Simulation summary

LaAlTa2O8 [P2] / GGA-PBEsol / lowest photon energy hν with α ≥ 10 μm⁻¹ 4.188 eV / R(589 nm) 16.37 % / real part of the complex refractive index at 589 nm 2.359 / extinction coefficient κ (λ = 589 nm) 0.000 / real part of the complex refractive index at 193 nm 2.084
1T-silicon ditelluride, -2.4% uniaxial strain along [1-100] / LDA / atomic volume 26.0 A^3/atom
tetragonal CsAuBr3 perovskite [I4/mmm], -2.4% biaxial strain in the (001) plane / r²SCAN / atomic volume 33.5 A^3/atom
Sc2O [I41/amd] / MACE-MPA-0 (machine-learned potential) / atomic volume 15.8 A^3/atom
Zr4Pt2NiPd [P1], P1 order with 56% unlike pairs / BEEF-vdW / density of states N(E) averaged over approximately EF ± 0.4 eV 0.855 states/eV per atom
Ca2LaYGa4Si4 [C2/m] / MACE-MPA-0 (machine-learned potential) (remark: without LO-TO splitting) / ω_max(Γ) 330 cm⁻¹
Co4Ru3Al [Cm] / LDA / net magnetic moment μ 0.51 μB/atom
V5W2 [R-3m] / HSE / atomic volume 13.8 A^3/atom